Computed values

## titanium copper oxide TiCu3O4 [Cm, #8]
HISS results
N(E) within ~0.2 eV of E_F: 0.200 states/eV per atom

## scandium indium gallium nitride ScIn4GaN6 [P3, #143], neutral indium vacancy (site 1 of 2), 36-atom cell
HSEsol results
calculated maximum gap around the Fermi energy: 1.127 eV
calculated electronic gap between occupied and empty levels: 1.127 eV
total spin magnetic moment of the cell: 3 Bohr magnetons
maximum local spin moment: 0.754 Bohr magnetons

## strontium magnesium iridium antimonide Sr2MgIr4Sb3 [P-4m2, #115]
MS-PBEl results
N(E) within ~0.4 eV of E_F: 0.516 states/eV per atom

## magnesium gallium arsenide MgGaAs [C2, #5], (100) facet, 3.7 Å film
LDA results
EA: 4.24 eV